DFT results

With r²SCAN, we obtain for interstitial carbon in the asymmetric (2 -3 5)/(-1 0 -1) boundary with 104° misorientation in MnP-structured NiSi (site ranked 18 of 147 from the most stable by a learned potential, 0.79 solute atoms per nm²) (remark: not checked against measurements; may depend on the cell's size) a segregation energy from its most stable site in bulk NiSi (negative if bound) of -0.91 eV.